{"formula": "TlF", "sg": "Cmcm", "xc": "r2SCAN+rVV10", "calculated VBM–CBM gap [eV]": 2.36}
{"formula": "NaBaBi", "sg": "P-62m, hexagonal", "xc": "HSE06 with spin-orbit coupling", "minimum direct gap minus fundamental gap from HSE06 with spin-orbit coupling [eV]": 0.00, "HSE06 band gap reduction due to spin-orbit coupling [eV]": 0.45}
{"formula": "Rb2HgPtCl6", "sg": "I4/mmm, tetragonal", "xc": "r2SCAN", "formation enthalpy [eV atom⁻¹]": -1.33}
{"formula": "Be4Ti4N7", "sg": "P-3m1, trigonal", "xc": "r2SCAN", "mass density [g/cm3]": 4.27, "E_coh [eV atom⁻¹]": 5.99, "electronic density of states at the Fermi level N(EF) [per eV per atom]": 0.239}
{"formula": "AcCo2As2", "sg": "I4/mmm, tetragonal", "xc": "r2SCAN", "mass density [g/cm3]": 8.86, "energy relative to competing phases [meV per atom]": 92, "E_coh [eV atom⁻¹]": 4.45, "electronic density of states at the Fermi level N(EF) [per eV per atom]": 0.68}
{"formula": "LiCoF4", "sg": "Cc, monoclinic", "xc": "r2SCAN", "net magnetization [μ_B/atom]": 0.00}
{"formula": "Na2HgS2", "sg": "I4/mmm, tetragonal", "xc": "HSE06", "calculated VBM–CBM gap [eV]": 2.60}
{"formula": "Co2FeCl6", "sg": "Pnnm, orthorhombic", "xc": "r2SCAN+U+rVV10", "volume [Å^3/atom]": 20.2}
{"formula": "ReBe2", "sg": "Fd-3m, cubic", "xc": "PBE", "volume [Å^3/atom]": 9.8}
{"formula": "ScPdP", "sg": "F-43m, cubic", "xc": "r2SCAN+rVV10", "rigidity modulus [GPa]": 43, "E [GPa]": 117}
{"formula": "KB3O5", "sg": "C2/c", "xc": "r2SCAN+rVV10", "formation enthalpy [eV atom⁻¹]": -2.59, "observed": "K2B6O10 (phase not stated): formation enthalpy -1107.4 kcal/mol (polycrystal, 298 K, solution calorimetry)"}
{"formula": "PH4Cl", "sg": "P4/nmm, tetragonal", "xc": "r2SCAN+D4", "net magnetization [μ_B/atom]": 0.00}
{"formula": "ZnMnCrO4", "sg": "P4_3, tetragonal", "xc": "r2SCAN", "net magnetization [μ_B/atom]": 0.00}
{"formula": "Mn3F8", "sg": "P-1, triclinic", "xc": "PBE", "formation enthalpy [eV atom⁻¹]": -2.40}
{"formula": "La2CoRuO6", "sg": "R-3, rhombohedral", "xc": "r2SCAN+U", "volume [Å^3/atom]": 12.4}
{"formula": "CaPd4Ti2O13", "sg": "P-1, triclinic", "xc": "r2SCAN", "volume [Å^3/atom]": 12.2}
{"formula": "Ag4P2O7", "sg": "C2, monoclinic", "xc": "r2SCAN", "volume [Å^3/atom]": 13.9}
{"formula": "Na2CeI6", "sg": "R-3, rhombohedral", "xc": "HSE06", "calculated VBM–CBM gap [eV]": 1.92}
{"formula": "BeMoO4 (beryllium molybdate)", "sg": "P3_121, trigonal", "xc": "r2SCAN", "volume [Å^3/atom]": 14.3}
{"formula": "Cd3BeS4", "sg": "I-42m", "xc": "r2SCAN", "clamped-ion permittivity ε∞ computed with the r2SCAN functional": 5.44}
{"formula": "Fe2Ni3Pt3", "sg": "R-3m, rhombohedral", "xc": "r2SCAN", "formation enthalpy [eV atom⁻¹]": -0.22}
{"formula": "Nb4Tl2C3", "sg": "P-3m1, trigonal", "xc": "r2SCAN", "volume [Å^3/atom]": 15.1}
{"formula": "Ti6AlSnH2", "sg": "Fm-3m", "xc": "r2SCAN", "formation enthalpy [eV atom⁻¹]": -0.41}
{"formula": "EuCu2Sb2", "sg": "P4/nmm, tetragonal", "xc": "r2SCAN", "mass density [g/cm3]": 7.95, "energy relative to competing phases [meV per atom]": 18, "E_coh [eV atom⁻¹]": 3.53, "electronic density of states at the Fermi level N(EF) [per eV per atom]": 0.42}
{"formula": "MgTiSeCl3", "sg": "P3m1", "xc": "r2SCAN+U+rVV10", "volume [Å^3/atom]": 22.6}
{"formula": "BaAgO2Cl", "sg": "Cmcm, orthorhombic", "xc": "r2SCAN+rVV10", "volume [Å^3/atom]": 20.9}
{"formula": "SbSBr3Cl6", "sg": "R-3m, rhombohedral", "xc": "r2SCAN+D4", "net magnetization [μ_B/atom]": 0.00}
{"formula": "CsLuSeBr2", "sg": "Pnma", "xc": "r2SCAN+rVV10", "formation enthalpy [eV atom⁻¹]": -2.10}
{"formula": "KLaTc2O6", "sg": "Cmcm", "xc": "r2SCAN", "calculated VBM–CBM gap [eV]": 1.26}
{"formula": "Sr3N2Te", "sg": "Pnma, orthorhombic", "xc": "HSE06", "net magnetization [μ_B/atom]": 0.00}
{"formula": "Tl2HfO3", "sg": "Cmcm, orthorhombic", "xc": "r2SCAN+rVV10", "volume [Å^3/atom]": 18.2}
{"formula": "Li2Mn3O4", "sg": "P-4, tetragonal", "xc": "r2SCAN", "net magnetization [μ_B/atom]": 0.00}